Within r²SCAN, Mg$_2$Zr$_2$Rh$_3$ (space group R$\bar{3}$m, no. 166) is found to have a bulk modulus of 112 GPa.